the reaction Cu(P(CH3)3)(acac)* → Cu(acac)* + P(CH3)3* on Al-terminated θ-CuAl2(001) precovered with 5.5 CH3 per nm² (1.83 nm² cell, acac: acetylacetonate) was studied in harmonic transition-state theory on rev-vdW-DF2 (remark: this method missed its lab check on clean surfaces' barriers; the surface itself rearranges; the layer rearranges into a higher form than its reference, and a lower one may exist; it may split as it lands; the saddle has no imaginary mode on a rigid slab; may be too fast, as any rise to the separated fragments isn't counted; further bonds break past the saddle), where its lg(k_fwd/s⁻¹) at 200 °C equals -4.7, its lg(k_fwd/s⁻¹) at 300 °C equals -1.9 and its lg(k_fwd/s⁻¹) at 400 °C equals 0.1.
Within transition-state theory on RPBE//r²SCAN+rVV10, the ligand transfer F* + B(CH3)3 → CH3* + BF(CH3)2, which hands CH3 to a top Al atom (originally bonded to 5 F) on (11-20) face of alpha-AlF3 (periodic surface cell, 1.39 nm² in area) (remark: r2SCAN+rVV10 missed its lab check on barriers) is found to have a log10 of the rate in s⁻¹ at which a free site reacts over the barrier with the gas at 1 Torr, 150 °C of -9.8, a log10 of the rate in s⁻¹ at which a free site reacts over the barrier with the gas at 1 Torr, 250 °C of -8.0 and a log10 of the rate in s⁻¹ at which a free site reacts over the barrier with the gas at 1 Torr, 350 °C of -6.7.
The ligand transfer F* + Si(CH3)4 → CH3* + SiF(CH3)3, which hands CH3 to the added Ga atom (originally bonded to 6 F) on GaF3(01-12) with one added GaF3 unit (periodic surface cell, 2.01 nm² in area) was studied in rev-vdW-DF2//r²SCAN+rVV10 (remark: r2SCAN+rVV10 missed its lab check on barriers; a higher saddle may lie on the way; a surface atom is also pulled from its site; the barrier may be largely the molecule's release from another site; the saddle covers only part of the step; the saddle may be that of another motion), where its activation energy E_a, referenced to the adsorbed state equals 1.20 eV, its transition-state energy relative to the separated reactants equals 0.34 eV and its reverse barrier height referenced to the adsorbed products equals 2.46 eV.
Within rev-vdW-DF2, MoF6* + H* ⟶ MoF5* + HF* over the Si-terminated tetragonal-phase MoSi2(112) slab precovered with 7.3 H atoms per nm² (slab area 1.24 × 10⁻¹⁴ cm² per cell) (remark: this method missed its lab check on clean surfaces' barriers; the layer rearranges into a higher form than its reference, and a lower one may exist; a ligand has nearly left the adsorbed molecule; a lower path, on which other bonds change too, may exist) is found to have an activation barrier from reactants adsorbed at infinite separation of 2.62 eV.